Simulation summary

We ran LAK on r²SCAN geometries on an O atom (bonded to 2 In and 1 Zn; 2.16 Å from the defect) at interstitial H (charge +1; as a hydroxyl; nearest metals Ga at 2.4 Å, In at 2.7 Å, Zn at 2.9 Å, In at 2.9 Å and Zn at 3.2 Å) in amorphous InGaZnO4 of low density (4.75 g/cm³) (remark: such values missed their lab check; a learned potential made the glass) and found that its quadrupole coupling C_Q of ¹⁷O is -3.19 MHz.